Calculated properties

[PBEsol] Sb2Se3, sheet: ionization energy = 5.6 eV
[PBEsol] (1 0 0)-oriented MgZnHgTe₃ surface (space group #44), 6.7 Å film: ionization energy = 5.1 eV
[LDA+U] geikielite (MgTiO₃) (space group #148), (112̄0) face, 10.1 Å film: ionization energy = 7.0 eV
[PBE] (112̄0)-oriented ordered Ga₀.₅Al₀.₅N surface (space group #156), 6.3 Å film: ionization energy = 5.8 eV